Simulation summary

- cubic Fe6GaGe (Fm-3m, No. 225): r²SCAN-L magnetization M 1.7 μB per atom
- Pd3RhNi (Cm): r²SCAN magnetization M 0.7 μB per atom
- Cu3Au-type Ni3In, (311) surface plane, film thickness 4.4 Å: PBEsol magnetization M 0.2 μB per atom
- Pt4Au, (101) surface slab, ~10 Å slab cut parallel to {531} of the cubic parent structure, with Ni occupying the outermost Pt sites: HSE06 magnetization M 0.4 μB per atom